Pt2SnTiSe8 (space group C2/m), neutral antisite platinum on the selenium sublattice (PtSe) (site 3 of 4), 24-atom cell by r2SCAN -> density of electronic states g(E) within roughly 0.4 eV on either side of the Fermi level 0.291 states/eV per atom
RuPt6Pd (space group P4/mmm), neutral Pt vacancy (next to 2 Pd, 8 Pt and 2 Ru), 32-atom cell by HSEsol -> density of electronic states g(E) within roughly 0.4 eV on either side of the Fermi level 0.925 states/eV per atom
super-Cmcm indium monoantimonide by HISS -> density of electronic states g(E) within roughly 0.4 eV on either side of the Fermi level 0.255 states/eV per atom
VZrO4 (space group P2/c) by PBEsol -> density of electronic states g(E) within roughly 0.4 eV on either side of the Fermi level 0.342 states/eV per atom, spin polarisation of the electronic states near the Fermi level 95.03 %, largest local magnetic moment (spin contribution) 0.792 μ_B
Au2Pt7Sr3 (space group C2/m) by BEEF-vdW -> density of electronic states g(E) within roughly 0.4 eV on either side of the Fermi level 0.513 states/eV per atom
Pd2TeSe2S (space group P21) by MS-PBEl -> density of electronic states g(E) within roughly 0.4 eV on either side of the Fermi level 0.345 states/eV per atom
A15 Mo3Si (space group Pm-3n), W substituting for Mo, 1 in 24 by PBEsol -> density of electronic states g(E) within roughly 0.4 eV on either side of the Fermi level 0.481 states/eV per atom
AgInSe2 (space group R-3m), Sc substituting for Ag, 25% Sc by r2SCAN -> density of electronic states g(E) within roughly 0.4 eV on either side of the Fermi level 0.221 states/eV per atom
Ti6BP2 (space group P-62m), neutral phosphorus-site vacancy (VP), 27-atom cell by TM -> density of electronic states g(E) within roughly 0.4 eV on either side of the Fermi level 0.643 states/eV per atom
Ba2Mg3Ag (space group R-3m), Sr substituting for Ba, 1 in 8 by r2SCAN -> density of electronic states g(E) within roughly 0.4 eV on either side of the Fermi level 0.803 states/eV per atom
Zn5Pd (space group P-62m) by PBEsol -> density of electronic states g(E) within roughly 0.4 eV on either side of the Fermi level 0.248 states/eV per atom
MnZr3Sc3As2 (space group P31m) by r2SCAN -> density of electronic states g(E) within roughly 0.4 eV on either side of the Fermi level 1.087 states/eV per atom
Y4Bi3 (space group I-43d) by r²SCAN+SOC -> density of electronic states g(E) within roughly 0.4 eV on either side of the Fermi level 0.940 states/eV per atom
NbHf2Se2Te4 (space group P3m1) by r²SCAN+D3(BJ) -> density of electronic states g(E) within roughly 0.4 eV on either side of the Fermi level 0.335 states/eV per atom
Cu7Au3 (space group P-1), neutral copper-site vacancy (VCu) (site 4 of 4), 30-atom cell by HLE17 -> density of electronic states g(E) within roughly 0.4 eV on either side of the Fermi level 0.242 states/eV per atom
Co2AlSi2 (space group P-3m1), Fe substituting for Co, 1 in 18 by PBEsol -> density of electronic states g(E) within roughly 0.4 eV on either side of the Fermi level 0.380 states/eV per atom
Nb2MoSi2 (space group P4/mbm), Ta substituting for Mo, 1 in 6 by r2SCAN -> density of electronic states g(E) within roughly 0.4 eV on either side of the Fermi level 0.569 states/eV per atom
RhBaB (space group P4/nmm) by r²SCAN+SOC -> density of electronic states g(E) within roughly 0.4 eV on either side of the Fermi level 0.547 states/eV per atom
C15 Cr2Ti, vanadium at the chromium position, 1 in 16 by r²SCAN+rVV10 -> density of electronic states g(E) within roughly 0.4 eV on either side of the Fermi level 0.618 states/eV per atom
ZnZr2Y (space group P4mm), neutral yttrium-site vacancy (VY), 32-atom cell by HSEsol -> density of electronic states g(E) within roughly 0.4 eV on either side of the Fermi level 0.717 states/eV per atom
δ′-niobium(III) nitride (space group P63/mmc), gallium at the niobium position (GaNb), 1 in 24 by r²SCAN+rVV10 -> density of electronic states g(E) within roughly 0.4 eV on either side of the Fermi level 0.235 states/eV per atom
Hf3CuZn8 (space group Cm), neutral N interstitial, 36-atom cell by SOGGA -> density of electronic states g(E) within roughly 0.4 eV on either side of the Fermi level 0.520 states/eV per atom
gamma titanium monoaluminide, iron at the aluminum position (FeAl), 25% Fe by LDA -> density of electronic states g(E) within roughly 0.4 eV on either side of the Fermi level 1.107 states/eV per atom, spin polarisation of the electronic states near the Fermi level -2.33 %, total spin moment per cell 0.986 μ_B, largest local magnetic moment (spin contribution) 1.235 μ_B
PtPd3In4 (space group R3) by HSE12 -> density of electronic states g(E) within roughly 0.4 eV on either side of the Fermi level 0.227 states/eV per atom
WSi2C3 (space group P3m1), nitrogen at the carbon position (NC) (next to 4 Si), 1 in 12 by HSE06 -> density of electronic states g(E) within roughly 0.4 eV on either side of the Fermi level 0.267 states/eV per atom
η-carbide-type Cu2Ti4O, indium at the copper position (InCu), 1 in 8 by r²SCAN+D3(BJ) -> density of electronic states g(E) within roughly 0.4 eV on either side of the Fermi level 0.675 states/eV per atom, spin polarisation of the electronic states near the Fermi level -17.67 %, total spin moment per cell 6.368 μ_B, largest local magnetic moment (spin contribution) 0.481 μ_B
YAg9Bi2 (space group P-1), neutral Ag-on-Bi antisite, 36-atom cell by r²SCAN+SOC -> density of electronic states g(E) within roughly 0.4 eV on either side of the Fermi level 0.393 states/eV per atom
Ag8TiZr (space group C2/m) by r2SCAN -> density of electronic states g(E) within roughly 0.4 eV on either side of the Fermi level 0.478 states/eV per atom, isotropic shear modulus μ (Hill approximation) 33.86 GPa, Hill-averaged Young's modulus 92.17 GPa, formation energy referenced to the Immm phases of ZrAg4 and TiAg4 1.472 meV atom⁻¹, isotropic Poisson ratio (VRH) 0.361, isotropic aggregate VP 4.052 km s⁻¹
B2 ZnYb by PBEsol -> density of electronic states g(E) within roughly 0.4 eV on either side of the Fermi level 4.392 states/eV per atom
Nb8As3P5 (space group Pmm2), tantalum at the niobium position (TaNb) (site 8 of 8), 6.25% Ta by r²SCAN-L -> density of electronic states g(E) within roughly 0.4 eV on either side of the Fermi level 0.282 states/eV per atom
CuMgCa (space group P4/nmm), gold at the copper position (AuCu), 25% Au by PBEsol+D3(BJ) -> density of electronic states g(E) within roughly 0.4 eV on either side of the Fermi level 0.562 states/eV per atom
Zn4PdPt3Ca2 (space group P-4m2) by PBEsol -> density of electronic states g(E) within roughly 0.4 eV on either side of the Fermi level 0.322 states/eV per atom